Computed values

clean Ru(0001), reaction C8H17S* → C8H17* + S* at a full inhibitor layer of 1-octanethiol (bound by OctSH → C8H17S* + ½ H2; 5.7 per nm²), supercell area of 1.57 nm²
functional: transition-state theory on optB88-vdW//r2SCAN+rVV10
remark: r2SCAN+rVV10 missed its lab check on layers' densities and losses; with estimated vibrations
kB T² d ln k_fwd/dT at 250 °C: 0.66 eV
log10 of the forward reaction rate constant in s⁻¹, T = 250 °C: 6.9
log10 of the forward rate per site in s⁻¹ at 250 °C, ignoring the reverse reaction: 6.9